Simulation summary

formula	case	functional	remark	⁶⁷Zn quadrupole coupling constant (C_Q) [MHz]
glassy InGaZnO4	Zn atom (bonded to 5 O; 3.92 Å from the defect) at an O vacancy holding one H (charge -1; as H on metal; the missing O was bonded to 1 In and 3 Zn; nearest metals In at 1.4 Å, Zn at 2.2 Å, Zn at 2.4 Å, Zn at 3.0 Å and In at 3.2 Å)	HSE06 on r2SCAN geometries	such values missed their lab check; a learned potential made the glass; metals trap two of the electrons, and in HSE06 such forms are almost never as stable as charge +1; includes a lasting rearrangement of the glass	26.3